Simulation summary

According to r²SCAN+rVV10, a top Si atom (originally bonded to 3 O and 1 F) carrying 1 Cl (the surface has 1 F fewer) on α-cristobalite SiO2(101) with 4.9 F per nm² (1.63 nm² cell) has a Si Bader charge of 3.30 e, a Δz of the Si atom (positive outward) of 0.02 angstrom, a shortest silicon–surface bond length of 1.61 angstrom and a number of remaining Si–surface bonds of 3.
At the CCSD(T)//ωB97X-D3(BJ) level, gaseous HfH2F2 (name: difluorodihydridohafnium) (remark: not checked against measurements) shows a vertical ionization energy of 11.41 eV, a first adiabatic ionization energy (cation relaxes to a rearranged structure) of 9.33 eV, a VEA of 0.12 eV, an adiabatic electron affinity EA_ad of 0.33 eV and a vertical detachment energy (VDE) of the anion of 0.97 eV.